First-principles data

Formula & Space group & Case & Method & Remark & Result & expt. \\
\hline
C6H15BrN3NaO3 & #159 & - & r2SCAN+rVV10 and r2SCAN & - & wavenumber of the most intense Raman band 3017 cm⁻¹; percentage contribution of the strongest mode to the total integrated Raman intensity 18; Raman scattering efficiency of the most intense mode 110 ×10⁻⁹ per cm per sr; total Raman scattering efficiency 650 ×10⁻⁹ per cm per sr; average electronic dielectric constant 2.69 & - \\
ZnBaAsF & #129 & - & HSE06 + spin-orbit coupling & - & intrinsic electron or hole concentration at 600 K 5.9e+15 cm⁻³; intrinsic electron or hole concentration at 900 K 2.1e+17 cm⁻³ & - \\
CdTl2GeTe4 & #121 & holes in the valence band & r2SCAN + spin-orbit coupling & The undoped crystal's own electrons and holes change the coefficient by 10 μV/K or more up to 10¹⁹ per cm³ at 600 K and up to 10¹⁹ at 900 K, and the second set's often at heavier doping and lower temperature too. Those values, of which some even have their sign reversed, hang on the gap, and on giving electrons and holes the same relaxation time. r2SCAN usually makes a gap too narrow. HSE06 gives these bands a gap of 0.59 eV & S (600 K, doping 1e+18 cm⁻³) 74 μV K⁻¹; S (600 K, doping 1e+19 cm⁻³) 303 μV K⁻¹; S (600 K, doping 1e+20 cm⁻³) 140 μV K⁻¹; S (600 K, doping 1e+21 cm⁻³) 66 μV K⁻¹ & - \\
Bi4Ti3O12 & Aea2 & - & r²SCAN & - & Psp 64.1 μC cm⁻²; upper bound on the polarization switching barrier 24.0 meV atom⁻¹; upper bound on the polar well depth 24.0 meV atom⁻¹; ideal polarisation reversal field (upper limit) 7.2 MV/cm; excess energy of the non-polar reference phase over the polar crystal 24.0 meV atom⁻¹ & Bi4Ti3O12 (ferroelectric monoclinic B1a1, Pc): spontaneous polarisation 50 μC/cm² \\